Simulation summary

Cr8Co intermetallic in I4/mmm, neutral N interstitial, 27-atom host supercell by PBEsol => density of electronic states g(E) within roughly 0.4 eV on either side of the Fermi level 1.025 states/eV per atom, spin polarization P close to the Fermi level 0.64 %, total magnetic moment per cell 3.697 Bohr magnetons, maximum site-projected spin moment 1.150 Bohr magnetons
lithium oxide (LiO8) in P-1 by HSE06+D3(BJ) (remark: doubtful: a missing or small moment may come from starting with too little spin, or none) => density of electronic states g(E) within roughly 0.4 eV on either side of the Fermi level 0.172 states/eV per atom
Pt3Ag2 in R-3m by r²SCAN+D3(BJ)+SOC => density of electronic states g(E) within roughly 0.4 eV on either side of the Fermi level 0.723 states/eV per atom
Hf2S in P63/mmc by rSCAN => density of electronic states g(E) within roughly 0.4 eV on either side of the Fermi level 0.433 states/eV per atom
IrZnIn2 in P63/mmc, neutral Ne interstitial, 32-atom cell by r²SCAN+SOC => density of electronic states g(E) within roughly 0.4 eV on either side of the Fermi level 0.218 states/eV per atom
PtRh3Al4 intermetallic in Im-3m by SCAN => density of electronic states g(E) within roughly 0.4 eV on either side of the Fermi level 0.444 states/eV per atom
titanium silicide (Ti5Si4) in P4_12_12 by N12 => density of electronic states g(E) within roughly 0.4 eV on either side of the Fermi level 0.675 states/eV per atom
zirconium rhodium antimonide (Zr6RhSb2) in P31m, neutral native Rh interstitial, 27-atom host supercell by r²SCAN+SOC => density of electronic states g(E) within roughly 0.4 eV on either side of the Fermi level 0.703 states/eV per atom
magnesium scandium germanide (Mg2ScGe) in P4/mmm by PBEsol => density of electronic states g(E) within roughly 0.4 eV on either side of the Fermi level 0.372 states/eV per atom
tantalum indium carbide (Ta4InC3) in P6_3/mmc by HLE17 => density of electronic states g(E) within roughly 0.4 eV on either side of the Fermi level 0.298 states/eV per atom
NiAl3 in Pnma, Pt substituting for Ni, 1 in 8 by BLYP => density of electronic states g(E) within roughly 0.4 eV on either side of the Fermi level 0.288 states/eV per atom
NbWOs6 intermetallic in P-3m1 by LDA => density of electronic states g(E) within roughly 0.4 eV on either side of the Fermi level 0.908 states/eV per atom
niobium aluminum carbide (Nb4AlC3) in P6_3/mmc, Cd substituting for Nb (3-fold site), 12.5% Cd-doped by r2SCAN => density of electronic states g(E) within roughly 0.4 eV on either side of the Fermi level 0.301 states/eV per atom
Ta2Mo4C5 in P1 by SOGGA => density of electronic states g(E) within roughly 0.4 eV on either side of the Fermi level 0.446 states/eV per atom
A15 Mo3Ir, In substituting for Ir, 1-in-8 replacement by r2SCAN => density of electronic states g(E) within roughly 0.4 eV on either side of the Fermi level 0.985 states/eV per atom
Pd12CuIn3 intermetallic in P4/mmm by HSE06 => density of electronic states g(E) within roughly 0.4 eV on either side of the Fermi level 0.491 states/eV per atom
Ta3Nb4CN6 in I4mm by LDA => density of electronic states g(E) within roughly 0.4 eV on either side of the Fermi level 0.425 states/eV per atom
Sc5Ge2Te2 in Cmce, neutral Sc-on-Ge antisite defect, 36-atom host supercell by r2SCAN => density of electronic states g(E) within roughly 0.4 eV on either side of the Fermi level 0.835 states/eV per atom
Ta7In in Cmmm, Hg substituting for In, 25% Hg by HSE06 => density of electronic states g(E) within roughly 0.4 eV on either side of the Fermi level 0.629 states/eV per atom
alpha-iron(II) molybdate, Bi substituting for Fe (site 1 of 2), 1-in-4 replacement by OFR2 => density of electronic states g(E) within roughly 0.4 eV on either side of the Fermi level 0.286 states/eV per atom, spin polarization P close to the Fermi level -87.47 %, total magnetic moment per cell 11 Bohr magnetons, maximum site-projected spin moment 3.574 Bohr magnetons
Au8In intermetallic in C2/m by r2SCAN => density of electronic states g(E) within roughly 0.4 eV on either side of the Fermi level 0.292 states/eV per atom
Mg2La3Ga9 intermetallic in C2/m, neutral Mg-on-Ga antisite defect (3-fold site), 28-atom host supercell by r2SCAN => density of electronic states g(E) within roughly 0.4 eV on either side of the Fermi level 0.361 states/eV per atom
ditantalum silicide (Ta2Si) in I4/mcm, Mg substituting for Ta, 1-in-16 replacement by HSE06 => density of electronic states g(E) within roughly 0.4 eV on either side of the Fermi level 0.419 states/eV per atom
FGT (Fe3GeTe2) in P6_3/mmc, neutral missing Fe atom (10-fold site), 36-atom host supercell by N12 => density of electronic states g(E) within roughly 0.4 eV on either side of the Fermi level 0.910 states/eV per atom, spin polarization P close to the Fermi level -25.12 %, total magnetic moment per cell 33.14 Bohr magnetons, maximum site-projected spin moment 2.474 Bohr magnetons
Y2HfIr3 in P4/mmm, Ag substituting for Ir (12-fold site), 1 in 27 by r2SCAN (remark: doubtful) => density of electronic states g(E) within roughly 0.4 eV on either side of the Fermi level 0.421 states/eV per atom
La5Ag2In in I4/mcm, neutral La interstitial, 32-atom cell by r2SCAN => density of electronic states g(E) within roughly 0.4 eV on either side of the Fermi level 1.122 states/eV per atom
La2TiZnBiAsO2 in I2_12_12_1 by PBEsol => density of electronic states g(E) within roughly 0.4 eV on either side of the Fermi level 0.567 states/eV per atom, La2TiZnAs2O2–La2TiZnBi2O2 mixing energy (P-4m2 endmembers as reference) 19.55 meV per atom
Ca6Mg3Cu10Au2Ga9 in C222, short dopant–dopant distance by vdW-DF2 => density of electronic states g(E) within roughly 0.4 eV on either side of the Fermi level 0.481 states/eV per atom
U2Ni12P7 in P-6, La substituting for U (18-fold site), 1 in 4 by HSE06 => density of electronic states g(E) within roughly 0.4 eV on either side of the Fermi level 0.378 states/eV per atom, spin polarization P close to the Fermi level -3.36 %, total magnetic moment per cell 8.684 Bohr magnetons, maximum site-projected spin moment 2.090 Bohr magnetons
barium silver bismuth phosphide (BaAg2BiP) in P4/nmm, Au substituting for Ag (4-fold site), 1-in-16 replacement by HSE06 => density of electronic states g(E) within roughly 0.4 eV on either side of the Fermi level 0.193 states/eV per atom
tin tungsten molybdenum sulfide (SnW2MoS8) in Pmm2, P substituting for S (next to 1 Mo and 2 W), 1-in-16 replacement by r²SCAN+D3(BJ) => density of electronic states g(E) within roughly 0.4 eV on either side of the Fermi level 0.268 states/eV per atom
zirconium iron arsenide (Zr6FeAs2) in P31m, Ge substituting for As, 1-in-6 replacement by HSEsol (remark: doubtful: the cells may differ in a second way, such as a distortion that only some of them made, so their differences needn't come from the stated change) => density of electronic states g(E) within roughly 0.4 eV on either side of the Fermi level 0.651 states/eV per atom